Computed values

DFT (r2SCAN) gives an O atom (neighbours Ga at 1.82 Å (which has 3 O), Ga at 1.87 Å (4 O), Zn at 1.93 Å (4 O); 2.93 Å from the defect) at an O vacancy (charge +1; the missing O was bonded to 2 In and 1 Ga; nearest metals In at 2.4 Å, In at 2.5 Å, Ga at 3.1 Å, Ga at 3.1 Å and In at 3.5 Å) in a-InGaZnO4 at a low density of 5.24 g/cm³ (remark: not checked against measurements; a learned potential made the glass; this form is never the stable one in HSE06) a ¹⁷O isotropic hyperfine coupling constant of -41.1 MHz, a principal ¹⁷O hyperfine coupling constant of smallest magnitude of -29.8 MHz, an intermediate-magnitude ¹⁷O A-tensor principal component of -29.9 MHz and a ¹⁷O hyperfine principal value (largest in magnitude) of -63.4 MHz.